Simulation summary

| formula | symmetry | system | theory | result |
|---|---|---|---|---|
| Ag<sub>2</sub>In | Cm | - | DFT-LDA | density of states within about 0.2 eV of the Fermi energy 0.252 states/eV per atom |
| MoRu | P-6m2 | +2.4% biaxial strain in the (0001) plane | GGA-PBE | density of states within about 0.2 eV of the Fermi energy 1.115 states/eV per atom; Fermi velocity averaged over the Fermi surface 4.327 10⁵ m/s; E(ε) − E(0) 27.72 meV atom⁻¹; half-trace of the in-plane stress tensor (compression negative) 11.47 GPa |